First-principles data

amorphous Ga-Zn oxide (Ga:Zn = 5:1), O atom (bonded to 2 Ga and 1 Zn at 1.87 to 1.96 Å), defect-free, quenched sample 8 by r2SCAN with semicore states (remark: such values missed their lab check; a learned potential made the glass) => ¹⁷O quadrupolar coupling constant C_Q 5.93 MHz
amorphous Ga-Zn-O with Ga:Zn = 1:1, O atom (bonded to 1 Ga and 3 Zn; 2.90 Å from the defect) at an O vacancy holding one H (charge +1; as H on metal; the missing O was bonded to 1 Ga and 3 Zn; nearest metals Zn at 1.7 Å, Zn at 2.0 Å, Ga at 2.1 Å, Zn at 2.9 Å and Ga at 3.4 Å) by HSE06 on r2SCAN geometries (remark: such values missed their lab check; a learned potential made the glass) => ¹⁷O quadrupolar coupling constant C_Q -3.28 MHz